{"formula": "IrRu(10-10) slab", "sg": "P-3m1", "case": "film 9.4 angstroms in thickness", "xc": "PET-MAD-S 1.6 (machine-learned potential)", "γ_surf [J/m^2]": 2.84}
{"formula": "Al4GaSb5(100) slab", "sg": "Imm2", "case": "film 8.7 angstroms in thickness", "xc": "DFT-r2SCAN", "γ_surf [J/m^2]": 0.64}
{"formula": "titanium(II) selenide (TiSe)", "sg": "Pnma", "case": "(100) surface, film 9.6 angstroms in thickness", "xc": "DFT-PBEsol", "γ_surf [J/m^2]": 1.41}
{"formula": "Ga2S2Te(100) slab", "sg": "I41md", "case": "film 10.8 angstroms in thickness", "xc": "r2SCAN+rVV10", "remark": "doubtful: the cell's symmetry or starting geometry may have kept it from a lower structure", "γ_surf [J/m^2]": 0.96}